First-principles data

Task: estimate the r²SCAN-D4//ωB97X-D3(BJ) result for gaseous CrO (name: chromium monoxide) (remark: a ground state's spin is unsure).
Answer: adiabatic electron affinity 1.25 eV

Q: What does ωB97M-V//ωB97X-D3(BJ) give for gaseous CrO2(NMe2) (name: (dimethylamido)dioxochromium) (remark: not checked against measurements)?
A: The adiabatic electron affinity is 2.17 eV.

Q: What does PBE0-D3(BJ)//ωB97X-D3(BJ) give for gaseous Mo(iPrCp)2 (name: bis(isopropylcyclopentadienyl)molybdenum)?
A: The adiabatic electron affinity is 0.53 eV.

Task: estimate the CCSD(T)//ωB97X-D3(BJ) result for gaseous Cr(CO)3 (name: tricarbonylchromium) (remark: a ground state's spin is unsure).
Answer: adiabatic electron affinity 1.33 eV